formula	symmetry	experiment	theory	bulk modulus K [GPa]
Cl6ScV	P-31c, no. 163	-	r2SCAN	12
chalcopyrite copper gallium telluride	-	bulk modulus 44 GPa (chalcopyrite)	r2SCAN+rVV10	58
Al3Si	Pm-3m, no. 221	-	r2SCAN	88
O3SmV	Pnma, no. 62	-	r2SCAN+U	198
La2MnO2Se2	Cmc21, no. 36	-	r2SCAN	73
W3Co3N	Fd-3m	-	r2SCAN	298
PbFCl-type lanthanum fluorosulfide	-	-	r2SCAN+rVV10	102
Na3Sn4S8	C2/m	-	r2SCAN+rVV10	35
ZnHPO4·H2O	P1	-	r2SCAN+rVV10	41
Bi5La4Th	I4/m, no. 87	-	r2SCAN+rVV10	59
arsenic pentasulfide	Fdd2, no. 43	-	r2SCAN+rVV10	14
CuKTe	P63/mmc, no. 194	-	r2SCAN+rVV10	35